RbLiZnO2(110) surface (#12), 12.7 Å slab; r2SCAN+D3(BJ); surface energy: 1.17 J/m2
Sc5AsSe4 (#71), neutral Se-on-Sc antisite defect (SeSc) (site 2 of 3), supercell size: 30 atoms; HSE06; D(E) averaged from about 0.4 eV below to about 0.4 eV above EF: 0.317 states/eV per atom
Ba4Nb2O9 (#176), Nb-site Ta (TaNb), 1 out of 4; SevenNet-l3i5 (machine-learned potential); substitution energy E_sub: -1.05 eV
Ba2PdZn3Ga4 (#115); r²SCAN; D(E) averaged from about 0.4 eV below to about 0.4 eV above EF: 0.450 states/eV per atom
ZrGa2Al3(001) surface (#15), 15.6 Å slab; HSE12s (remark: doubtful: it includes the strain energy of another functional's geometry); surface energy: 0.80 J/m2
HfVN2 (#123); HSE06; calculated energy gap: 0.00 eV
In4Ga2PAs5 (#6), neutral As vacancy (VAs) (site 3 of 5), supercell size: 24 atoms; rev-vdW-DF2 (remark: doubtful); total magnetization of the cell: 0.405 μB; largest on-site spin moment: 0.045 μB
CrIr5 (#189); PBEsol; average volume per atom: 13.6 Å³ per atom
Co3GaN (#166), N-site C (CN), 1 out of 7; PBEsol; D(E) averaged from about 0.4 eV below to about 0.4 eV above EF: 0.794 states/eV per atom; spin polarisation in the vicinity of the Fermi level: -20.39 %; total magnetization of the cell: 15.54 μB; largest on-site spin moment: 0.761 μB
TiPdGe (F-43m), neutral Ge-on-Ti antisite, 24-atom cell, from the pure elements; PET-MAD-S 1.6 (machine-learned potential); defect formation enthalpy ΔHf: 2.05 eV
CoPtPdCu (#99), Cu-site Ga (GaCu), 1 out of 8; r²SCAN; cell length a: 2.730 Å; length of lattice vector c: 7.168 Å; mean dopant–neighbour distance over the 12 closest atoms: 2.685 Å; change in cell volume per atom: 0.484 %
MoPtNi2 (#62), neutral Mo-on-Ni antisite defect (MoNi) (site 2 of 2), 32-atom supercell, referenced to the pure elements; PBEsol; defect formation enthalpy ΔHf: 0.58 eV
GaAl5As3Sb3 (Pm), neutral As vacancy (site 2 of 3), 24-atom cell, from the pure elements; PET-OMat-S (machine-learned potential); defect formation enthalpy ΔHf: 3.55 eV
Ba2In2O5 (C2/m); PBEsol (remark: without LO-TO splitting); highest optical phonon frequency at Γ: 567 cm^-1
ZrTa5Mo6 (Immm), (001) surface, 13.6 Å film; r2SCAN+D3(BJ)+SOC (remark: doubtful: it includes the strain energy of another functional's geometry); surface energy: 3.37 J/m2
Sr2CaPt7Al2 (#12), Al-site Ge (GeAl), 1 out of 6; HSE06; substitution energy E_sub: 0.91 eV